First-principles data

We ran vdW-DF-cx on SrIr2CuGa4 in R-3m (remark: doubtful: it includes the strain energy of another functional's geometry) and found that its formation energy from the elements is -0.3 eV per atom.
We ran SG4 on Si_{Mg} in zinc blende magnesium selenide (6.25% Si doping) and found that its calculated E_LUMO − E_HOMO is 1.133 eV.
We ran r2SCAN+rVV10 on C substituting for N (next to 4 Al) in Sc2Al3N5 in Imm2 (1 in 25) and found that its net magnetic moment of the simulation cell (spin only) is 1 μ_B and its largest local magnetic moment (spin contribution) is 0.444 μ_B.
When Va_{S}⁰ (next to 1 Mo and 2 V) in a sheet of MoVS4 (vs. pure elements, 36 atoms/cell) is calculated with PBEsol, the defect formation enthalpy ΔH_f is 2.0 eV.
We ran BLYP on a neutral O interstitial in VNi14Ge in P4/mmm (32-atom cell, from the pure elements) (remark: doubtful: it includes the strain energy of another functional's geometry) and found that its defect formation enthalpy ΔH_f is 0.9 eV.
We ran LDA on a sheet of Pt3SeS5 in Cm (2 layers) (remark: doubtful) and found that its conduction band minimum below the vacuum level is 4.7 eV.
When a two-dimensional crystal of Al2Si2P3Br3 in P31m (4 monolayers) is calculated with LDA, the calculated electronic band gap is 1.8 eV.
When Rh7Pt5 in C2/m is calculated with PET-MAD-S 1.6 (machine-learned potential), the formation energy from the elements is -0.1 eV per atom.
We ran r²SCAN on Hf_{Ti}⁰ in Cr2TiHf2N5 in R-3m (vs. pure elements, 40 atoms/cell) (remark: doubtful) and found that its defect formation enthalpy ΔH_f is 0.3 eV.
When S_{O} (5-fold site) in Fr2TlTaO4 in Imm2 (25% S doping) is calculated with HSE06 (remark: doubtful), the lattice constant b is 9.366 angstrom.
When Ba4GaFeSe2 in Pm is calculated with HSE06, the calculated electronic band gap is 0.0 eV.
When the (11-20) surface of hexagonal uranium disilicide (d_slab = 8.0 Å) is calculated with LDA, the calculated electronic band gap is 0.0 eV.
We ran PBEsol on Cs5CuBi2 in R-3m and found that its calculated electronic band gap is 0.5 eV.
When the (100) surface of MnFe2Ni3 in P4/nmm (d_slab = 3.5 Å) is calculated with r²SCAN (remark: doubtful), the DOS spin polarization near E_F is -63.20 %.
When TiIrAl2 in I-4m2 is calculated with PBEsol, the formation energy from the elements is -0.7 eV per atom.
We ran PBEsol on Va_{Cd}⁰ in ordered Mg0.5Cd0.5Se0.5Te0.5 in Cc (vs. pure elements, 32 atoms/cell) and found that its defect formation enthalpy ΔH_f is 2.8 eV.
When the (11-20) surface of Sc2SnN in P63/mmc (4.9 Å film) is calculated with HSE06, the electron work function is 2.9 eV.
When Va_{N}⁰ (next to 1 Al, 1 Ga and 2 In) in In3Ga2AlN6 in P2 (24-atom supercell) is calculated with r²SCAN, the mean radial displacement of the defect's first coordination shell (positive outward) is -0.002 angstrom and the maximum change in position of a host atom is 0.242 angstrom.
When the (11-20) surface of ordered Cd0.8Zn0.2Se in R3m (d_slab = 8.5 Å) is calculated with HSE06, the mean nearest-neighbor separation is 2.550 angstrom, the geometric slab thickness excluding atomic radii is 6.944 angstrom and the shortest interatomic distance is 2.401 angstrom.
When SrCuNiF6 in C2 is calculated with r2SCAN+rVV10, the largest local magnetic moment (spin contribution) is 1.755 μ_B.
We ran PBEsol+DMFT on CoPt4Ni4 in I4/mmm and found that its maximum dynamically screened moment of a d shell in the paramagnetic state is 1.352 μ_B and its largest instantaneous d-electron local moment is 1.809 μ_B.
We ran HSE06 on Zn_{Ga} (next to 5 Ga) in BaCoGa6 in P4/mmm (16.7% Zn doping) and found that its density of states within about 0.4 eV of the Fermi energy is 0.395 states/eV per atom.
When Zr_{Ti} in 1T-titanium disulfide (1-in-9 replacement) is calculated with r2SCAN+rVV10, the ΔE_sub is -0.6 eV.
We ran r2SCAN+SOC on a neutral H interstitial in PtPd3In4 in R-3m (32-atom cell, from the pure elements) (remark: doubtful: it includes the strain energy of another functional's geometry) and found that its defect formation enthalpy ΔH_f is 0.8 eV.